First-principles data

We ran r2SCAN on InRh2Ti in Fm-3m (constrained to the MgRh2In lattice) and found that its electronic density of states near the Fermi level (within about 0.2 eV) is 0.862 states/eV per atom and its mean magnitude of the group velocity on the Fermi surface is 2.700 10⁵ m/s.